Simulation summary

| compound | space group | case | theory | remark | result | experiment |
|---|---|---|---|---|---|---|
| tetragonal N4Na2TiW | I-4, no. 82 | - | MACE-MPA-0 (machine-learned potential) | - | lowest optical phonon at the zone centre (negative if imaginary) 120.6 cm⁻¹ | - |
| tetragonal Ta8W | I4/mmm, no. 139 | - | r2SCAN meta-GGA | - | density of states within about 0.2 eV of the Fermi level 1.139 states/eV per atom | - |
| orthorhombic GeNb2Si2TaTi3 | Ima2, no. 46 | - | PET-OMAD-S (machine-learned potential) | - | volume 15.7 Å³ per atom | - |
| Pb3P2Se6 | P-3 | +2% uniaxial strain along [1-100] | DFT (PBEsol) | - | volume 27.9 Å³ per atom | - |
| ZnS | P3m1 | -0.8% biaxial strain in the (11-20) plane | DFT (PBEsol) | - | mean electron effective mass 0.17 electron masses | unstrained ZnS (hexagonal (C6v)): electron mass 0.28 m_e (single crystal) |
| orthorhombic SiP | Cmc21 | - | SevenNet-0+D3(BJ) (machine-learned potential) | - | formation energy -0.16 eV per atom | formation enthalpy -0.321 eV/atom (298 K) |
| tetragonal CuIrW | I4mm, no. 107 | - | vdW-DF-cx | - | density of states within about 0.2 eV of the Fermi level 0.679 states/eV per atom; mean Fermi velocity 2.866 10⁵ m/s | - |
| trigonal CdF6Hf | P3, no. 143 | - | SCAN0 | - | calculated band gap 6.96 eV | - |
| ScAuAl | P-62c | - | SG4 | - | volume 18.1 Å³ per atom | - |
| monoclinic BiBrClO4SbSr2 | Pm, no. 6 | external pressure of 8 GPa | TPSS | - | mean electron effective mass 0.66 electron masses | - |
| hexagonal PdScSn | P-62m, no. 189 | +2% axial strain in the [0001] direction | r2SCAN meta-GGA | - | lattice constant a 7.463 Å; lattice constant c 3.660 Å; density 7.620 g/cm³; mean distance to the nearest neighbour 2.804 Å; shortest distance from Pd to its first shell of neighbours 2.736 Å; longest distance from Pd to its first shell of neighbours 2.941 Å | unstrained PdScSn (Fe2P type, P-62m): a = 7.471, c = 3.62 Å |
| AgAuGa2S8 | P-1 | - | MACE-MPA-0 (machine-learned potential) | - | formation energy -0.11 eV per atom | - |
| monoclinic silicon disulfide | C2/m, no. 12 | - | DFT (PBEsol) | doubtful | hole mass (harmonic mean over directions) 0.408 m_e | - |
| hexagonal Al3MnPb2Y3 | P-62m, no. 189 | - | PBEsol+DMFT | - | largest lasting moment of a d shell in the paramagnet 2.452 μB; largest instantaneous moment of a d shell 2.904 μB | - |
| monoclinic As4Te5 | P21/m, no. 11 | - | HSE06+D3 | - | volume 33.4 Å³ per atom | - |
| orthorhombic BaS4Sn3 | Cmmm, no. 65 | fixed BaPb3S4 cell | DFT (PBEsol) | - | shear modulus (Hill average) 25.29 GPa; Young's modulus (Hill average) 64.03 GPa; Poisson's ratio (Hill average) 0.266; longitudinal speed of sound in a polycrystal 4.090 km/s; transverse speed of sound in a polycrystal 2.308 km/s; elastic Debye temperature 254.2 K | - |
| L12 Co3Ti | Pm-3m, no. 221 | +1.6% axial strain in the [111] direction | EAM (force field) | - | energy relative to the unstrained cell 2.252 meV/atom; uniaxial stress, positive in tension 3.569 GPa | - |
| rhombohedral cadmium sulfide | R3m, no. 160 | external pressure of 3 GPa | r2SCANh | - | calculated smallest direct gap 2.296 eV | CdS (P63mc) at ambient pressure: band gap 2.42 eV (bulk) |
| orthorhombic BiKMg2RbSb | Aem2, no. 39 | - | evGW0@PBEsol | - | calculated band gap 1.10 eV | - |
| rhombohedral cesium hexafluorotantalate | R-3m, no. 166 | - | OFR2 | doubtful: it includes the strain energy of another functional's geometry | formation energy -3.21 eV per atom | - |
| trigonal Cd6STe5 | P3m1, no. 156 | - | PET-MAD-S 1.6 (machine-learned potential) | - | shear modulus (Hill average) 9.70 GPa; Young's modulus (Hill average) 26.89 GPa; elastic constant C11 51.90 GPa; elastic constant C12 33.54 GPa; elastic constant C13 29.88 GPa; elastic constant C33 66.12 GPa | - |
| tetragonal Pt6SbZn | P4/mmm, no. 123 | - | TM | - | density of states within about 0.2 eV of the Fermi level 0.541 states/eV per atom | - |
| cubic AgCs2F6Sc | Fm-3m, no. 225 | - | HSE06 hybrid DFT | - | lattice constant a 9.071 Å; density 4.740 g/cm³; mean distance to the nearest neighbour 2.315 Å | - |
| monoclinic La4NiPt3Sn2 | Cm, no. 8 | (010)-plane biaxial strain: -1% | r2SCAN meta-GGA | - | lattice constant a 8.536 Å; lattice constant b 7.831 Å; lattice constant c 7.634 Å; density 9.739 g/cm³; mean distance to the nearest neighbour 2.808 Å; shortest distance from Sn to its first shell of neighbours 2.657 Å | - |